{"compound": "Na2LiN9", "space_group": "C2/m", "method": "DFT-PBEsol", "computed band gap [eV]": 3.9}